First-principles data

formula  space group  method  bulk modulus [GPa]
K2BaSrSb2  #115  SevenNet-l3i5 (machine-learned potential)  18
ScInS2  #194  PBEsol+D3(BJ)-ATM  58
BaCu2Bi2  #129  HSE06  52
Mg3ZnGe2O8  #164  PET-OMat-S+D3(BJ) (machine-learned potential)  117
MgZnIn4O8  #216  PET-OMAD-S (machine-learned potential)  140
CoRh3Si8  #221  r²SCAN  172
CdIn2PbO6  #148  PBEsol  116
LaHgHfP3  #11  MACE-MPA-0 (machine-learned potential)  66